With optB88-vdW, we obtain for palmierite-type Ba3Nb2O8 (R-3m) (remark: doubtful) a hole mass (harmonic mean over directions) of 2.005 m_e.

With vdW-DF2, we obtain for B2 cesium bromide (biaxially strained by -1.6% in the (110) plane) (remark: doubtful) a hole mass (harmonic mean over directions) of 1.354 m_e.